Ga2NAs in R3m (+1.5% uniaxial strain along [1-100], other dimensions held) was studied in PBE, where its mean distance to the nearest neighbour equals 2.121 Å, its shortest distance from Ga to its first shell of neighbours equals 1.969 Å and its longest distance from Ga to its first shell of neighbours equals 2.208 Å.
SnOS in P213 was studied in PBEsol (remark: doubtful), where its mean distance to the nearest neighbour equals 2.296 Å, its lattice constant a equals 5.729 Å and its mean distance from the Sn site to its 3 nearest neighbours equals 2.116 Å.